Calculated properties

When anion dissociation (SiF$_2$Cl$_2$⁻ → SiFCl$_2$⁻ + F, gas phase) is calculated with ωB97M-V//ωB97X-D3(BJ) (remark: not checked against measurements), the dissociation energy D_0 is 4.31 eV.

We ran ωB97M-V//ωB97X-D3(BJ) on the gas-phase dissociation SnCpMe3⁻ (rearranged) → SnCpMe2 + CH3⁻ (remark: not checked against measurements) and found that its dissociation energy D_0 is 2.90 eV.

When the gas-phase dissociation Mg(iPr)Cl⁺ → Mg(iPr) + Cl⁺ is calculated with ωB97M-V//ωB97X-D3(BJ) (remark: not checked against measurements), the dissociation energy D_0 is 9.83 eV.

We ran ωB97M-V//ωB97X-D3(BJ) on the gas-phase dissociation ScEtCl2⁻ (rearranged) → ScEtCl + Cl⁻ (remark: not checked against measurements) and found that its dissociation energy D_0 is 3.01 eV.

When the gas-phase dissociation SnH(NH2)2⁻ → SnH(NH2) + NH2⁻ is calculated with ωB97M-V//ωB97X-D3(BJ) (remark: not checked against measurements), the dissociation energy D_0 is 2.76 eV.

When the dissociation of gas-phase GaHFCl⁺ into GaHCl⁺ and F is calculated with ωB97M-V//ωB97X-D3(BJ) (remark: not checked against measurements), the dissociation energy D_0 is 1.47 eV.

We ran ωB97M-V//ωB97X-D3(BJ) on the gas-phase dissociation AsOBr2⁺ (rearranged) → AsBr2 + O⁺ (remark: not checked against measurements) and found that its dissociation energy D_0 is 8.15 eV.

When the gas-phase dissociation Rh(acac)(chd)⁻ → Rh(acac)⁻ + chd (acac: acetylacetonato, chd: 1,3-cyclohexadiene) is calculated with ωB97M-V//ωB97X-D3(BJ) (remark: not checked against measurements; a ground state's spin is unsure; spin-contaminated), the dissociation energy D_0 is 2.58 eV.

We ran ωB97M-V//ωB97X-D3(BJ) on anion dissociation (PH(CF$_3$)⁻ → P(CF$_3$)⁻ + H, gas phase) (remark: not checked against measurements) and found that its dissociation energy D_0 is 3.53 eV.

When the gas-phase dissociation CoF2(OH)⁻ → CoF(OH) + F⁻ is calculated with ωB97M-V//ωB97X-D3(BJ) (remark: not checked against measurements), the dissociation energy D_0 is 3.08 eV.

When the gas-phase dissociation Al(GeH3)Cl2⁺ → Al(GeH3)Cl + Cl⁺ is calculated with ωB97M-V//ωB97X-D3(BJ) (remark: not checked against measurements), the dissociation energy D_0 is 8.58 eV.

When the gas-phase reaction AlH(CF$_3$)⁻ → AlH⁻ + CF$_3$ is calculated with ωB97M-V//ωB97X-D3(BJ) (remark: not checked against measurements), the dissociation energy D_0 is 3.67 eV.

When the gas-phase dissociation guan⁺ (rearranged) → (CH3)2CHNCNCH(CH3)2 + NMe2⁺ (parent molecule: the neutral radical of the N,N'-diisopropyl-2-dimethylamidoguanidinato ligand) is calculated with ωB97M-V//ωB97X-D3(BJ) (remark: not checked against measurements; a ground state's spin is unsure; the ion is taken intact, though it has a lower isomer), the dissociation energy D_0 is 4.16 eV.

We ran ωB97M-V//ωB97X-D3(BJ) on the gas-phase dissociation InMe2(OSiMe3)⁺ → InMe(OSiMe3)⁺ + CH3 (remark: not checked against measurements) and found that its dissociation energy D_0 is 0.54 eV.

When TiCl$_4$(CO)⁺ → CO⁺ + TiCl$_4$ (gas phase) is calculated with ωB97M-V//ωB97X-D3(BJ) (remark: not checked against measurements), the dissociation energy D_0 is 3.73 eV.

When the gas-phase dissociation GeMe3(O2CH)⁺ → GeMe3⁺ + O2CH is calculated with ωB97M-V//ωB97X-D3(BJ) (remark: not checked against measurements), the dissociation energy D_0 is 1.72 eV.